Task: estimate the PBEsol ΔSCF on r2SCAN+rVV10 geometries result for an N atom (bonded to 3 H, and to Hf of the surface; donating an H bond to F) of intact adsorbed NH3 on amorphous HfO2 with 6.7 F per nm² (coverage 0.84 per nm²) (remark: its lab check passed, but had no case like this; one small patch, and a learned potential made the glass; the surface is metastable, as it has a lower form; a bond of the surface opens).
Answer: EB(N 1s) (adsorbate-free surface E_vac = 0, calibrated to one experimental line) 406.30 eV